First-principles data

compound  space group  theory  result
Ba2LaGaTe5  Cmc21  r2SCAN+rVV10  closest Ga–Te contact distance 2.58 Å; closest La–Te contact distance 3.12 Å; closest Ba–Te contact distance 3.43 Å
PaSnCl6  R-3  r2SCAN+rVV10  closest Pa–Cl contact distance 2.65 Å; closest Sn–Cl contact distance 2.82 Å
Rb3CeSm3Se8  R-3m  r2SCAN+rVV10  closest Ce–Se contact distance 2.87 Å; closest Sm–Se contact distance 2.92 Å; closest Rb–Se contact distance 3.43 Å
AgZn2InTe4  I-42m  r2SCAN+rVV10  closest Zn–Te contact distance 2.65 Å; closest Ag–Te contact distance 2.75 Å; closest In–Te contact distance 2.79 Å
Zr4GaSn  P4/mcc  r2SCAN meta-GGA  Ga–Ga nearest-neighbor distance 2.80 Å; Sn–Sn nearest-neighbor distance 2.80 Å; closest Zr–Ga contact distance 2.87 Å
Hf2SbAs  R3m  r2SCAN meta-GGA  closest Hf–As contact distance 2.64 Å; closest Hf–Sb contact distance 2.92 Å
LiAgSn2S4  Fmm2  r2SCAN meta-GGA  closest Li–S contact distance 2.44 Å; closest Sn–S contact distance 2.54 Å; closest Ag–S contact distance 2.59 Å
Y2In2Ga  C2/m  r2SCAN meta-GGA  closest In–Ga contact distance 2.75 Å; closest Y–In contact distance 3.11 Å